| crystal | symmetry | case | method | remark | result |
|---|---|---|---|---|---|
| HfTi2S6 | No. 12 | on the lattice of HfZr2S6 | GLLB-SC | - | theoretical E_gap 1.15 eV |
| NbMoIr6 | No. 187 | +1.6% uniaxial strain along [1-100] | r2SCAN meta-GGA | - | theoretical E_gap 0.00 eV |
| C4H20B4I2N2O6 | No. 2 | at 3 GPa | MS1 | doubtful | harmonic average of the effective mass of holes over crystal directions 6.516 mₑ |
| MnNi7 | No. 229 | - | DFT (PBEsol) | - | mass per unit volume 9.024 g/cc; ⟨d_NN⟩ 2.405 angstrom; cell length a 5.555 angstrom; Ni-site bond length averaged over the 8 nearest neighbours 2.405 angstrom |
| Nb3Zn2 | No. 139 | on the lattice of Nb3Au2 | DFT-LDA | - | DOS within ~0.2 eV of E_F 0.857 states/eV per atom |
| NbAg4 | C2/m | - | r²SCAN-L | doubtful: it includes the strain energy of another functional's geometry | formation energy 0.36 eV per atom |
| γ-trititanium pentoxide | - | +3% shear strain between [010] and [100] | r2SCAN meta-GGA | - | energy difference ΔE with respect to the unstrained lattice 2.547 meV/atom; shear stress 2.450 GPa |
| Hf2HgC | No. 63 | - | r2SCAN meta-GGA | - | DOS within ~0.2 eV of E_F 0.263 states/eV per atom |
| Sc4PtZnAlGa | No. 160 | - | PET-OMat-S (machine-learned potential) | without LO-TO splitting | highest phonon wavenumber at q = 0 (without LO–TO splitting) 291 cm^-1 |
| perovskite lanthanum indate | - | -1.2% biaxial strain in the (001) plane | r2SCAN meta-GGA | - | electron effective mass 0.48 mₑ |
| Mg2CdBr6 | No. 12 | - | HSE06+D3 | doubtful | harmonic average of the effective mass of holes over crystal directions 1.001 mₑ |
| CaK2Se2 | No. 164 | +0.8% biaxial strain in the (10-10) plane | MS0 | - | theoretical E_gap 2.72 eV |
| In3Ga3PAs5 | R3 | +0.5% uniaxial strain along [0001] | r2SCAN meta-GGA | - | average lateral strain -0.086 % |
| SrSc2ZrO6 | No. 123 | - | MACE-MPA-0 (machine-learned potential) | without LO-TO splitting | highest phonon wavenumber at q = 0 (without LO–TO splitting) 831 cm^-1 |
| Fe5Ge2 | No. 12 | spins ferromagnetic | DFT (PBEsol) | - | magnetization M 1.52 Bohr magnetons per atom |
| Mn6Ga2Al | No. 12 | - | MACE-MPA-0 (machine-learned potential) | - | volume 12.5 Å^3/atom |
| ZnCdNbN3 | No. 8 | - | HSE06 hybrid DFT | - | theoretical E_gap 2.87 eV |
| InGaSe2 | No. 227 | - | HSE06 hybrid DFT | doubtful: it includes the strain energy of another functional's geometry | formation energy -0.43 eV per atom |
| WPt6Ti5 | No. 65 | - | r2SCAN meta-GGA | - | DOS within ~0.4 eV of E_F 0.770 states/eV per atom |
| CdOsBr6 | No. 148 | - | r2SCAN meta-GGA | - | formation energy -0.56 eV per atom |
| FeCo4Pt | No. 191 | - | mBEEF | - | DOS within ~0.2 eV of E_F 0.755 states/eV per atom; spin polarization near the Fermi level -67.13 %; maximum spin magnetic moment on a single atom 2.994 μB |
| V5W2Cr | No. 139 | at 12 GPa | r2SCAN meta-GGA | - | volume change -4.584 % |
| AgCu3In3 | No. 107 | - | HSE12s | doubtful: it relaxed to a cell whose proportions differ from the given one's by over 8% | volume 17.9 Å^3/atom |
| Nb2W3Mo4 | No. 164 | - | r2SCAN meta-GGA | - | volume 16.2 Å^3/atom |